Relaxed structures from a DFT study of interstitial B at the coincidence interface of tetragonal WSi2(110) with N-terminated TiN(111)

They can include metastable forms and reference structures, such as a clean host or a free molecule. Learned potentials proposed many of the starting structures, and made any amorphous part.

A slab (BN36Si52Ti27W26), relaxed in r2SCAN with the first 30 atoms held:
142
Lattice="9.0291 0 0 4.4596 7.8509 0 0 0 35.81" pbc="T T F"
Ti 9.008 3.496 12.332
Ti 1.488 0.871 12.423
Ti 7.527 0.857 12.367
Ti 6.018 3.502 12.382
Ti 4.458 6.132 12.35
Ti 7.488 6.1 12.364
Ti 10.525 6.139 12.375
Ti 4.536 0.872 12.461
Ti 3.003 3.52 12.505
N 0.054 0.028 13.44
N 6.02 0.035 13.446
N 10.409 2.684 13.41
N 3.004 5.223 13.431
N 7.472 7.735 13.411
N 4.603 2.68 13.467
N 8.992 5.24 13.517
N 7.53 2.649 13.585
N 6.009 5.255 13.58
Si 9.947 2.996 15.145
W 7.517 4.397 15.073
Si 7.518 1.8 15.235
Si 5.136 3.008 15.206
Si 5.261 5.669 15.233
Si 9.708 5.662 15.187
Si 7.502 7.181 15.15
W 0.703 0.423 15.442
W 5.338 0.416 15.47
W 2.986 4.462 15.484
Si 2.984 1.752 15.637
Si 12.005 7.001 15.594
N 0.003 0.006 6.504
N 3.014 0.007 6.502
N 6.023 0.007 6.506
N 1.492 2.623 6.503
N 4.501 2.624 6.509
N 7.509 2.622 6.502
N 2.977 5.239 6.507
N 5.985 5.239 6.501
N 8.997 5.24 6.499
Ti 6.003 1.746 7.249
Ti 9.016 1.747 7.241
Ti 4.48 4.364 7.25
Ti 7.491 4.364 7.228
Ti 10.502 4.364 7.242
Ti 5.968 6.983 7.24
Ti 8.979 6.983 7.241
Ti 11.988 6.98 7.249
Ti 2.996 1.747 7.25
N 1.523 0.889 8.785
N 4.513 0.888 8.792
N 7.528 0.887 8.778
N 2.999 3.492 8.793
N 6.003 3.5 8.792
N 9.022 3.5 8.786
N 4.487 6.113 8.779
N 7.495 6.121 8.787
N 10.5 6.115 8.782
Ti 0.012 0.014 9.908
Ti 3.028 0.015 9.899
Ti 6.038 0.016 9.918
Ti 1.509 2.629 9.9
Ti 4.508 2.627 9.925
Ti 7.519 2.621 9.881
Ti 2.988 5.245 9.92
Ti 5.99 5.25 9.88
Ti 9.018 5.254 9.875
N 6.025 1.76 11.137
N 9.026 1.759 11.118
N 4.503 4.373 11.137
N 7.501 4.371 11.124
N 10.514 4.375 11.126
N 5.984 6.985 11.118
N 8.995 6.986 11.127
N 3.016 1.759 11.156
N 12.002 6.991 11.154
Si 8.592 5.019 17.494
Si 6.384 1.121 17.64
W 8.628 2.422 17.619
Si 6.394 3.74 17.561
Si 10.869 3.748 17.634
Si 4.114 5.026 17.644
W 6.352 6.333 17.621
Si 8.614 7.627 17.631
Si 1.858 1.099 17.707
W 4.139 2.426 17.692
W 10.854 6.338 17.701
Si 13.127 7.659 17.679
W 0.746 0.455 19.925
W 5.26 0.461 19.925
Si 3.012 1.772 19.915
Si 7.526 1.778 19.886
Si 5.25 3.075 19.917
Si 9.741 3.071 19.894
W 2.98 4.373 19.919
W 7.496 4.381 19.899
Si 5.245 5.695 19.885
Si 9.74 5.689 19.909
Si 7.469 6.985 19.889
Si 11.969 6.986 19.914
Si 1.862 1.105 22.181
Si 6.385 1.105 22.173
W 4.122 2.428 22.184
W 8.634 2.418 22.187
Si 6.389 3.737 22.165
Si 10.881 3.728 22.163
Si 4.091 5.032 22.165
Si 8.608 5.031 22.186
W 6.352 6.346 22.17
W 10.868 6.336 22.184
Si 8.61 7.656 22.175
Si 13.114 7.657 22.187
W 5.27 0.441 24.422
Si 2.996 1.746 24.438
Si 5.254 3.048 24.426
W 2.955 4.381 24.442
Si 5.246 5.713 24.404
Si 7.475 7.007 24.443
W 0.736 0.455 24.455
Si 7.517 1.77 24.487
Si 9.746 3.073 24.47
W 7.505 4.39 24.461
Si 9.751 5.691 24.497
Si 11.979 7.006 24.481
Si 4.188 4.899 26.491
W 4.183 2.388 26.618
W 6.271 6.352 26.641
W 8.661 2.465 26.709
Si 6.391 3.715 26.746
Si 8.533 5.226 26.739
W 10.853 6.341 26.743
Si 8.61 7.696 26.718
Si 1.868 1.054 26.765
Si 6.36 1.056 26.782
Si 10.988 3.519 26.753
Si 13.088 7.827 26.821
B 4.155 6.221 28.06
W 9.829 4.48 28.659
W 3.389 4.303 28.751
Si 7.603 3.174 28.917
Si 5.968 5.134 28.893
Si 5.273 2.681 29.008
Si 11.367 6.52 29.262

A slab (BN36Si52Ti27W26), relaxed in r2SCAN with the first 30 atoms held:
142
Lattice="9.0291 0 0 4.4596 7.8509 0 0 0 35.81" pbc="T T F"
Ti 9.008 3.496 12.332
Ti 1.488 0.871 12.423
Ti 7.527 0.857 12.367
Ti 6.018 3.502 12.382
Ti 4.458 6.132 12.35
Ti 7.488 6.1 12.364
Ti 10.525 6.139 12.375
Ti 4.536 0.872 12.461
Ti 3.003 3.52 12.505
N 0.054 0.028 13.44
N 6.02 0.035 13.446
N 10.409 2.684 13.41
N 3.004 5.223 13.431
N 7.472 7.735 13.411
N 4.603 2.68 13.467
N 8.992 5.24 13.517
N 7.53 2.649 13.585
N 6.009 5.255 13.58
Si 9.947 2.996 15.145
W 7.517 4.397 15.073
Si 7.518 1.8 15.235
Si 5.136 3.008 15.206
Si 5.261 5.669 15.233
Si 9.708 5.662 15.187
Si 7.502 7.181 15.15
W 0.703 0.423 15.442
W 5.338 0.416 15.47
W 2.986 4.462 15.484
Si 2.984 1.752 15.637
Si 12.005 7.001 15.594
N 0.004 0.006 6.504
N 3.014 0.007 6.503
N 6.023 0.007 6.507
N 1.492 2.623 6.504
N 4.501 2.624 6.509
N 7.509 2.622 6.502
N 2.978 5.239 6.507
N 5.985 5.24 6.502
N 8.997 5.241 6.5
Ti 6.003 1.746 7.249
Ti 9.016 1.747 7.241
Ti 4.48 4.364 7.25
Ti 7.491 4.364 7.228
Ti 10.502 4.364 7.243
Ti 5.968 6.983 7.241
Ti 8.979 6.983 7.242
Ti 11.988 6.981 7.25
Ti 2.996 1.747 7.251
N 1.523 0.889 8.785
N 4.514 0.888 8.792
N 7.529 0.887 8.779
N 2.999 3.493 8.793
N 6.004 3.5 8.792
N 9.022 3.5 8.787
N 4.487 6.113 8.779
N 7.495 6.121 8.787
N 10.5 6.115 8.782
Ti 0.012 0.014 9.907
Ti 3.028 0.015 9.899
Ti 6.038 0.016 9.918
Ti 1.509 2.629 9.9
Ti 4.508 2.627 9.926
Ti 7.519 2.622 9.881
Ti 2.988 5.245 9.919
Ti 5.99 5.25 9.88
Ti 9.018 5.254 9.875
N 6.025 1.76 11.137
N 9.026 1.759 11.118
N 4.503 4.373 11.138
N 7.501 4.371 11.124
N 10.514 4.376 11.126
N 5.984 6.986 11.118
N 8.995 6.986 11.127
N 3.016 1.759 11.155
N 12.002 6.991 11.154
Si 8.594 5.017 17.496
Si 6.387 1.12 17.64
W 8.631 2.42 17.615
Si 6.396 3.738 17.563
Si 10.871 3.746 17.637
Si 4.116 5.024 17.645
W 6.355 6.332 17.616
Si 8.615 7.625 17.632
Si 1.861 1.098 17.709
W 4.141 2.424 17.689
W 10.856 6.335 17.699
Si 13.129 7.656 17.681
W 0.75 0.45 19.919
W 5.264 0.456 19.918
Si 3.015 1.768 19.919
Si 7.528 1.773 19.887
Si 5.254 3.072 19.919
Si 9.747 3.068 19.897
W 2.983 4.37 19.916
W 7.499 4.378 19.89
Si 5.246 5.691 19.888
Si 9.744 5.684 19.913
Si 7.472 6.981 19.891
Si 11.974 6.982 19.915
Si 1.867 1.102 22.19
Si 6.391 1.104 22.179
W 4.131 2.424 22.177
W 8.632 2.42 22.168
Si 6.388 3.732 22.166
Si 10.89 3.724 22.174
Si 4.099 5.027 22.178
Si 8.613 5.025 22.19
W 6.359 6.332 22.16
W 10.874 6.335 22.183
Si 13.116 7.65 22.182
Si 8.616 7.653 22.167
W 5.276 0.439 24.414
W 0.769 0.465 24.394
Si 3.006 1.753 24.43
W 2.961 4.379 24.448
W 7.512 4.378 24.449
Si 5.235 5.71 24.428
Si 7.484 7.009 24.414
Si 7.528 1.746 24.48
Si 5.258 3.063 24.468
Si 9.747 3.057 24.454
Si 9.764 5.691 24.481
Si 12.002 7.003 24.524
W 4.156 2.419 26.638
Si 4.118 5.053 26.611
W 6.306 6.38 26.6
Si 1.821 1.047 26.715
Si 6.367 1.083 26.727
W 8.634 2.387 26.703
Si 10.958 3.538 26.739
Si 8.505 5.226 26.671
Si 8.611 7.729 26.721
Si 6.386 3.773 26.849
W 10.832 6.353 26.798
Si 13.104 7.722 27.177
W 9.484 4.232 28.604
Si 5.146 5.925 28.722
B 12.237 6.636 28.724
W 3.082 4.431 28.769
Si 5.147 2.975 28.902
Si 7.449 2.856 28.97
Si 10.442 6.329 29.442
